{"compound": "clean CoSi2(111) surface with Si–Co–Si trilayer termination", "system": "surface Co atom (bonded to 7 Si, and to Cl of the adsorbate; 0.5 Å below the adsorbate-free surface's top heavy atom) beside reacted SiMe2Cl2 (split into C2H6ClSi (on Co) and Cl (on Co and Si)), at a coverage of 0.91/nm²", "method": "RPBE ΔSCF on r2SCAN+rVV10 geometries", "remark": "its lab check passed, but had no case like this; other products may be lower", "Co 2p3/2 binding energy shift relative to the substrate peak [eV]": -0.28}
{"compound": "bare Co(0001) surface", "system": "surface Co atom (bonded to H and 9 Co; level with the adsorbate-free surface's top heavy atom; one of 3 alike) beside reacted EtSH (split into C2H5S (on Co) and H (on Co)), at a coverage of 1.19/nm²", "method": "r2SCAN ΔSCF on r2SCAN+rVV10 geometries", "remark": "its lab check passed, but had no case like this; other products may be lower; about the mean of a spin-split line", "Co 2p3/2 binding energy shift relative to the substrate peak [eV]": -0.10, "Co 2p3/2 core-level shift excluding final-state screening, relative to the same line of the substrate [eV]": -0.10, "final-state component of the Co 2p3/2 CLS (referenced to the substrate line) [eV]": 0.00}